Crystal  System  Theory  Remark  Result
silicon nitride wet-etch step in which water, aided by HF, cleaves the Si-N bond of the model cluster Si(OH)3-NHSiH3 in aqueous solution  3 additional explicit water molecules, 1 M etchant, associative mechanism  ωB97M-V/C-PCM//B3LYP-D4  this method missed its lab check; in ωB97M-V/SMD it lies below a neighboring minimum, so is no barrier from that side  free-energy change from the separated reactants to the second transition state (Si–N bond scission accompanied by hydrogen transfer) at 25 °C 29.7 kJ/mol
aqueous cleavage of the Si-O bond of Si(CH2SiH3)(OH)2-OSiH3 (a cluster model of a low-k film or a silane's monolayer) by HF  3 additional explicit water molecules, 1 M etchant, associative mechanism  ωB97M-V/C-PCM//B3LYP-D4  this method missed its lab check; in ωB97M-V/SMD it lies below a neighboring minimum, so is no barrier from that side  Gibbs energy ΔG of transition state 2 (transfer of hydrogen) relative to the infinitely separated reactants at 25 °C 54.3 kJ/mol; G(TS3, Si-O breaking) − ΣG(isolated reactants) at 25 °C 39.0 kJ/mol
attack of water that breaks the Si–Si bond of the SiGe cluster model SiH(GeH3)2-SiH3 in the aqueous phase  direct mechanism in pure water, no adduct, 3 extra explicit H2O  PBE0-D3(BJ)/SMD//B3LYP-D4  this method missed its lab check; in ωB97M-V/SMD it lies below a neighboring minimum, so is no barrier from that side  free energy at 25 °C of the second activated complex (3 hydrogen transfers) relative to the sum of the individual reactant free energies 123.0 kJ/mol
Si etch reaction in which OH⁻(aq) accompanied by N(CH3)4⁺(aq) cleaves the Si-Si bond of the model cluster SiH2(SiH3)-SiH3  3 extra explicit H2O, [preassociated etchant] = 1 M, associative mechanism  r2SCAN-D4/SMD//B3LYP-D4  this method missed its lab check; no saddle was found, so a constrained structure stands in for it  Gibbs free energy of TS2 (Si–Si bond cleavage) relative to the separated reactants at 25 °C 59.7 kJ/mol
the aqueous cleavage of the Si-F bond of Si(OH)3-F by water (helped by H3PO4)  3 further explicit waters, etchant at 1 mol/L, associative path  ωB97M-V/C-PCM//B3LYP-D4  this method missed its lab check; in ωB97M-V/SMD it lies below a neighboring minimum, so is no barrier from that side  Gibbs energy ΔG of transition state 2 (transfer of hydrogen) relative to the infinitely separated reactants at 25 °C 61.4 kJ/mol
Si nitride Si-N scission by HF (Si(NH2)3-NHSiF3 cluster, aqueous phase)  3 additional explicit water molecules, 1 M etchant, associative mechanism  ωB97M-V/C-PCM//B3LYP-D4  this method missed its lab check; in ωB97M-V/SMD it lies below a neighboring minimum, so is no barrier from that side  free energy at 25 °C of the second activated complex (2 hydrogen transfers) relative to the sum of the individual reactant free energies -7.3 kJ/mol
the aqueous cleavage of the Si-O bond of SiF3-OSiH3 (a cluster model of SiO2) by water (helped by H2PO4⁻)  3 further explicit waters, etchant at 1 mol/L, associative path  LC-ωPBE-D3(BJ)/SMD//B3LYP-D4  this method missed its lab check; in ωB97M-V/SMD it lies below a neighboring minimum, so is no barrier from that side  free energy at 25 °C of the second activated complex (2 hydrogen transfers) relative to the sum of the individual reactant free energies -5.1 kJ/mol; ΔG(separated reactants → H-transfer TS3) at 25 °C 5.5 kJ/mol
NH2O⁻-induced splitting of SiF3-OSi(OH)3 (SiO2 model cluster) at its Si–O bond under aqueous conditions  3 additional explicit water molecules, 1 M etchant, associative mechanism  PBE0-D3(BJ)/SMD//B3LYP-D4  this method missed its lab check; in ωB97M-V/SMD it lies below a neighboring minimum, so is no barrier from that side  ΔG_TS2 relative to the free reactants (Si-O bond forming, T = 25 °C) -55.1 kJ/mol; ΔG(separated reactants → H-transfer TS3) at 25 °C -60.5 kJ/mol
the aqueous cleavage of the Si-O bond of Si(OH)3-OH by NH3  3 further explicit waters, etchant at 1 mol/L, associative path  PBE0-D3(BJ)/SMD//B3LYP-D4  this method missed its lab check; in ωB97M-V/SMD it lies below a neighboring minimum, so is no barrier from that side  free energy at 25 °C of the second activated complex (2 hydrogen transfers) relative to the sum of the individual reactant free energies 96.1 kJ/mol; Gibbs energy ΔG at 25 °C of transition state 3 (silicon–oxygen bond cleavage accompanied by hydrogen transfer) referenced to infinitely separated reactants 102.9 kJ/mol
aqueous-phase oxidation of InCl2(H2O)-PH2 (a model cluster for InP) with Br2 at the In-P bond  3 extra explicit H2O, [etchant] = 1 M, multistep oxidation pathway  PBE0-D3(BJ)/SMD//B3LYP-D4  this method missed its lab check; the vibrations don't confirm a saddle; includes the metal's uptake of water; the metal may hold too few waters  ΔG of TS2 vs. separated reactants (In–P cleavage, 25 °C) -136.5 kJ/mol
acid hydrolysis of the Si–O bond in SiF3-OPO(OH)2 (a cluster model of phosphosilicate glass) by H3O⁺ in aqueous solution  3 additional explicit water molecules, 1 M etchant, associative mechanism  PBE0-D3(BJ)/SMD//B3LYP-D4  this method missed its lab check; in ωB97M-V/SMD it lies below a neighboring minimum, so is no barrier from that side; probably too high, as the hydronium must stay beside the bond  free energy at 25 °C of the second activated complex (2 hydrogen transfers) relative to the sum of the individual reactant free energies 4.8 kJ/mol
aqueous cleavage of the Ge-Si bond of GeH-Si at a corner of a ten-atom cage cut from silicon and capped with H, as on a (111) face, with Si elsewhere (a cluster model of SiGe) by water  direct mechanism in pure water, no adduct, 3 extra explicit H2O  ωB97M-V/C-PCM//B3LYP-D4  this method missed its lab check; in ωB97M-V/SMD it lies below a neighboring minimum, so is no barrier from that side  Gibbs energy ΔG of transition state 2 (transfer of hydrogen) relative to the infinitely separated reactants at 25 °C 179.6 kJ/mol
aqueous cleavage of the Si-O bond of SiF2-O in the ring SiF2O(SiH2O)3 (a cluster model of SiO2) by HF with H3O⁺  3 extra explicit H2O, [preassociated etchant] = 1 M, associative mechanism  ωB97M-V/SMD//B3LYP-D4  this method missed its lab check; in ωB97M-V/SMD it lies below a neighboring minimum, so is no barrier from that side  Gibbs energy ΔG of transition state 2 (transfer of hydrogen) relative to the infinitely separated reactants at 25 °C 45.7 kJ/mol; G(TS3, Si-O breaking) − ΣG(isolated reactants) at 25 °C 41.4 kJ/mol
Si-Ge bond breaking by F⁻(aq) in SiGe modeled as a SiH(GeH3)2-GeH3 cluster  3 additional explicit water molecules, 1 M etchant, associative mechanism  ωB97M-V/SMD//B3LYP-D4  this method missed its lab check; no saddle was found, so a constrained structure stands in for it  ΔG of TS2 vs. separated reactants (Si–Ge cleavage, 25 °C) 77.3 kJ/mol
breaking of the Si–O bond by aqueous H3PO4 in a Si(NH2)3-OSiH3 cluster representing silicon oxynitride  3 additional explicit water molecules, 1 M etchant, associative mechanism  ωB97M-V/C-PCM//B3LYP-D4  this method missed its lab check; in ωB97M-V/SMD it lies below a neighboring minimum, so is no barrier from that side  free energy at 25 °C of the second activated complex (2 hydrogen transfers) relative to the sum of the individual reactant free energies 20.1 kJ/mol
aqueous cleavage of the Sb-O bond of Sb(OH)2-OSb(OH)2 (a cluster model of the native oxide of a III-V compound of Sb) by water  associative route in pure H₂O, 3 explicit waters in addition to the reactants  ωB97M-V/C-PCM//B3LYP-D4  this method missed its lab check; in ωB97M-V/SMD it lies below a neighboring minimum, so is no barrier from that side  Gibbs energy ΔG of transition state 2 (transfer of hydrogen) relative to the infinitely separated reactants at 25 °C 56.5 kJ/mol
the aqueous cleavage of the Si-N bond of Si(OH)3-NHSiH3 (a cluster model of silicon nitride) by water (helped by H3PO4)  3 further explicit waters, etchant at 1 mol/L, associative path  PBE0-D3(BJ)/SMD//B3LYP-D4  this method missed its lab check; in ωB97M-V/SMD it lies below a neighboring minimum, so is no barrier from that side  Gibbs energy ΔG of transition state 2 (transfer of hydrogen) relative to the infinitely separated reactants at 25 °C 19.2 kJ/mol
cleavage of the Hf–O bond by H2O2 (O–O bond retained) in water for the Hf(OH)2F-OHf(OH)3 cluster model of HfO2  with 3 extra explicit water molecules and 1 M etchant, route where the new group first attaches to the metal  PBE0-D3(BJ)/SMD//B3LYP-D4  this method missed its lab check; in ωB97M-V/SMD it lies below a neighboring minimum, so is no barrier from that side; includes the metal's uptake of water; the metal may hold too few waters; forms with a further bridge, which can be much lower, were left out  Gibbs energy ΔG of transition state 2 (transfer of hydrogen) relative to the infinitely separated reactants at 25 °C -65.0 kJ/mol; Gibbs energy of the fourth transition state relative to the separated reactants (Hf-O forms and H transfer, 25 °C) -51.1 kJ/mol
neutral aqueous hydrolysis of In(OH)2(H2O)–PH2 (a cluster mimicking InP) at the In–P bond  extra explicit H2O: 4, medium: pure water, reaction: hydrolysis  r2SCAN-D4/SMD//B3LYP-D4  this method missed its lab check; no saddle was found, so a constrained structure stands in for it; includes the metal's uptake of water; the metal may hold too few waters  ΔG of TS2 vs. separated reactants (In–P cleavage, 25 °C) 105.2 kJ/mol
aqueous cleavage of the Si-Si bond of SiH2(OH)-SiH2PH2 (a cluster model of phosphorus-doped silicon) by OH⁻  3 additional explicit water molecules, 1 M etchant, associative mechanism  r2SCAN-D4/SMD//B3LYP-D4  this method missed its lab check; in ωB97M-V/SMD it lies below a neighboring minimum, so is no barrier from that side  Gibbs free energy of TS2 (Si–Si bond cleavage) relative to the separated reactants at 25 °C 14.1 kJ/mol
aqueous cleavage of the Si-N bond of Si(NH2)3-NH2 (a cluster model of silicon nitride) by HO2⁻ (keeping its O-O bond)  3 additional explicit water molecules, 1 M etchant, associative mechanism  LC-ωPBE-D3(BJ)/SMD//B3LYP-D4  this method missed its lab check; in ωB97M-V/SMD it lies below a neighboring minimum, so is no barrier from that side  Gibbs energy ΔG of transition state 2 (transfer of hydrogen) relative to the infinitely separated reactants at 25 °C 31.8 kJ/mol
the aqueous oxidation of the Si-H bond of SiH(GeH3)F-H (a cluster model of SiGe) by HO2⁻  3 further explicit waters, etchant at 1 mol/L, multistep oxidation  ωB97M-V/C-PCM//B3LYP-D4  this method missed its lab check; probably too high, as this functional overestimates saddles with a long O-O bond  G_rel of TS2 (H–O formation + Si–H scission + O–O scission + H transfer, 25 °C, zero at isolated reactants) 31.8 kJ/mol
Si–O bond-breaking reaction of the HF2⁻ anion with the tin silicate cluster Si(OH)3-OSn(OH)3 in water  3 additional explicit water molecules, 1 M etchant, associative mechanism  LC-ωPBE-D3(BJ)/SMD//B3LYP-D4  this method missed its lab check; in ωB97M-V/SMD it lies below a neighboring minimum, so is no barrier from that side; includes the metal's uptake of water; the metal may hold too few waters; forms with a further bridge, which can be much lower, were left out  Gibbs energy ΔG of transition state 2 (transfer of hydrogen) relative to the infinitely separated reactants at 25 °C -16.3 kJ/mol
Mo-O bond breaking by F⁻(aq) in MoO3 modeled as a MoO2(OH)-OMoO2OH cluster  with 3 extra explicit water molecules and 1 M etchant, route where the new group first attaches to the metal  PBE0-D3(BJ)/SMD//B3LYP-D4  this method missed its lab check; the vibrations don't confirm a saddle; includes the metal's uptake of water; the metal may hold too few waters; forms with a further bridge, which can be much lower, were left out  ΔG of TS2 vs. separated reactants (Mo–O cleavage, 25 °C) -17.2 kJ/mol